First-principles data

1. CsBC$_{2}$F$_{8}$ (010) surface (P2$_{1}$/m, #11), 11.3 Å thick film: DFT-r2SCAN electron affinity 0.61 eV
2. orthorhombic LuGaO$_{3}$ (100) surface, 8.3 Å thick film: DFT-PBEsol electron affinity 3.78 eV
3. K$_{2}$NaSbO$_{4}$ (100) surface (I-4, #82), 12.2 Å thick film: DFT (LDA) electron affinity 3.50 eV
4. Sn3Se3S, neutral Se-on-Sn antisite (next to 2 S and 2 Se) in a sheet, 28-atom cell: DFT-PBEsol (remark: doubtful) electron affinity 4.93 eV
5. intermetallic K$_{2}$NaBi (10-10) surface (P6$_{3}$/mmc, #194), 9.8 Å thick film: DFT-r2SCAN electron affinity 2.31 eV
6. beryllium zinc telluride BeZnTe$_{2}$ (Pmc2$_{1}$, #26), (010) face, 7.1 Å thick film: DFT-PBEsol electron affinity 3.21 eV
7. indium aluminum antimonide In$_{2}$AlSb$_{3}$ (Imm2, #44), (010) face, 6.8 Å thick film: DFT-r2SCAN electron affinity 4.40 eV
8. cesium chromium telluride Cs$_{4}$CrTe$_{4}$ (I-42m, #121), (110) face, 15.9 Å thick film: DFT-HSE06 (remark: doubtful: the step to a band edge, which was taken from another method's bands, may not hold here) electron affinity 2.90 eV
9. MgCdS2, (010) film, about 13 Å thick, with Sn for the outermost Mg: HISS electron affinity 2.85 eV
10. HgZn4S4Se (Imm2), (100) surface, 3.9 Å film: DFT-r2SCAN electron affinity 3.57 eV
11. yttrium scandium nitride YSc$_{2}$N$_{3}$ (Pmmn, #59), (100) face, 8.1 Å thick film: DFT-r2SCAN electron affinity 2.69 eV
12. tantalum aluminum oxide Ta$_{2}$AlO$_{6}$ (P4$_{2}$/mnm, #136), (001) face, 17.9 Å thick film: optB88-vdW electron affinity 4.50 eV
13. cesium potassium bromide CsK$_{2}$Br$_{3}$ (Immm, #71), (010) face, 13.7 Å thick film: DFT-HSE06 electron affinity 1.21 eV
14. manganese platinum oxide MnPt$_{3}$O$_{8}$ (R-3m, #166), two-dimensional (2D) nanosheet, N = 2 layers: HSEsol (remark: not the ground state) electron affinity 5.86 eV
15. scandium gallium nitride Sc$_{5}$GaN$_{6}$ (C2/m, #12), (010) face, 14.1 Å thick film: DFT (LDA) electron affinity 3.34 eV
16. Pb$_{2}$CdSTe$_{2}$ (11-20) surface (P-3m1, #164), 8.7 Å thick film: DFT-PBEsol electron affinity 3.95 eV